Computed values

compound & symmetry & case & method & density of states within about 0.2 eV of the Fermi level [states/eV per atom] \\
\hline
VSiC$_{2}$ & P3m1 & in the MoSiC$_{2}$ lattice & GGA-PBEsol & 0.535 \\